Simulation summary

| Formula | System | Method | Remark | Result |
|---|---|---|---|---|
| decomposition of surface-bound CH3OH to surface-bound CH3O and H on Ru(0001) with 11.8 coadsorbed F atoms per nm² | 1.02 nm² surface supercell | harmonic transition-state theory on optB88-vdW//rev-vdW-DF2 | the same calculation in rev-vdW-DF2 missed its lab check on clean surfaces' barriers; the barrier may be too high, as the path starts above the reactants' lowest state | log10 of the forward rate constant in s⁻¹ (200 °C) -6.7; log10 of the forward rate constant in s⁻¹ (300 °C) -3.1; log10 of the forward rate constant in s⁻¹ (400 °C) -0.5; log10 of the backward rate constant in s⁻¹ (300 °C, per site at unit coverages) 5.1; log10 of the reaction probability per collision from the gas (300 °C, if the layer doesn't block it) -7.7 |
| the reaction SiH2Cl2* → SiHCl2* + H* on Si-terminated NbSi2(10-12) precovered with 7.8 CH3 per nm² | 1.53 nm² cell | harmonic transition-state theory on optB88-vdW//rev-vdW-DF2 | the same calculation in rev-vdW-DF2 missed its lab check on clean surfaces' barriers; the surface itself rearranges; it may split as it lands; the layer rearranges into a higher form than its reference, and a lower one may exist; may include a further rebuilding of the surface; the barrier may be far too high, as the top wasn't joined to the reactant; no saddle, as the path falls straight to the products | log10 of the forward rate constant in s⁻¹ (200 °C) 0.5; log10 of the forward rate constant in s⁻¹ (300 °C) 2.2; log10 of the forward rate constant in s⁻¹ (400 °C) 3.5 |
| SiH3I_ads → SiH3_ads + I_ads on silicon-terminated Mo5Si3(110) | - | harmonic transition-state theory on rev-vdW-DF2 | this method missed its lab check on barriers; it probably has a faster way to split; only an estimate, as no saddle converged | log10 of the forward rate constant in s⁻¹ (200 °C) 8.8; log10 of the forward rate constant in s⁻¹ (300 °C) 9.4; log10 of the forward rate constant in s⁻¹ (400 °C) 9.8; log10 of the backward rate constant in s⁻¹ (300 °C, per site at unit coverages) -1.0; log10 of the reaction probability per collision from the gas (300 °C) 0.0 |
| cyclo[CH(SiI)CHCHCHCH]* → cyclo[CH(Si)CHCHCHCH]* + I* step on tetragonal MoSi2(110) (Mo/Si termination) | - | harmonic transition-state theory on r2SCAN+rVV10//rev-vdW-DF2 | the same calculation in rev-vdW-DF2 missed its lab check on barriers; no saddle, as the path falls straight to the products | log10 of the forward rate constant in s⁻¹ (200 °C) 10.1; log10 of the forward rate constant in s⁻¹ (300 °C) 10.8; log10 of the forward rate constant in s⁻¹ (400 °C) 11.3; log10 of the backward rate constant in s⁻¹ (300 °C, per site at unit coverages) 11.6 |
| *CH3NCH → *CH3N + *CH on the Al-terminated (10-11) facet of Ni2Al3 | - | harmonic transition-state theory on rev-vdW-DF2 | this method missed its lab check on barriers | log10 of the forward rate constant in s⁻¹ (200 °C) -1.7; log10 of the forward rate constant in s⁻¹ (300 °C) 1.1; log10 of the forward rate constant in s⁻¹ (400 °C) 3.1; log10 of the backward rate constant in s⁻¹ (300 °C, per site at unit coverages) -9.6 |
| Al(CH3)2Cl(ads) → Al(CH3)2(ads) + Cl(ads) on Al3Ta(110) (Al termination, Br precoverage 7.2 nm⁻²) | 1.4 nm² surface supercell | harmonic transition-state theory on RPBE//rev-vdW-DF2 | the surface itself rearranges; the layer rearranges into a lower form than its reference; the layer has a lower arrangement that the search missed; counts from the reactant's rearranged layer; may include a further rebuilding of the surface; may be too fast, as any rise to the separated fragments isn't counted; the reactant is unbound in this method, so this means little | log10 of the forward rate constant in s⁻¹ (200 °C) 7.2; log10 of the forward rate constant in s⁻¹ (300 °C) 8.2; log10 of the forward rate constant in s⁻¹ (400 °C) 8.9 |
| elementary step N2H4(ad) → NH2NH(ad) + H(ad) on acac-modified Rh(211) (ligand density 1.7 nm⁻²) | 1.78 nm² cell, acac: acetylacetonate | harmonic transition-state theory on RPBE//rev-vdW-DF2 | - | log10 of the forward rate constant in s⁻¹ (200 °C) 6.1; log10 of the forward rate constant in s⁻¹ (300 °C) 7.5; log10 of the forward rate constant in s⁻¹ (400 °C) 8.4; log10 of the backward rate constant in s⁻¹ (300 °C, per site at unit coverages) 5.4 |
| the reaction Ir(CH2CHCHCH2)(Cp)* → Ir(Cp)* + CH2CHCHCH2* on Ir(211) precovered with 5.5 H per nm² | 1.82 nm² cell | harmonic transition-state theory on rev-vdW-DF2 | this method missed its lab check on clean surfaces' barriers; may be too fast, as any rise to the separated fragments isn't counted | log10 of the forward rate constant in s⁻¹ (200 °C) 11.4; log10 of the forward rate constant in s⁻¹ (300 °C) 11.7; log10 of the forward rate constant in s⁻¹ (400 °C) 12.0; log10 of the reaction probability per collision from the gas (300 °C, if the layer doesn't block it) 0.0 |